Computed values

| Compound | Space group | Case | Theory | WF [eV] |
|---|---|---|---|---|
| Ag | - | (10-10) film, about 7 Å thick | WC | 4.4 |
| CdNiSe2 | R3m | (11-20) surface, 6.1 Å film | DFT (PBEsol) | 5.1 |